Computed values

ωB97X-D3(BJ) gives the gas-phase reaction between TiCl4 and SiH2 yielding the insertion product Ti(SiH2Cl)Cl3 a Hirshfeld charge at the Ti center of the product of 0.35 e and a Hirshfeld charge at the Si center of the product of 0.21 e.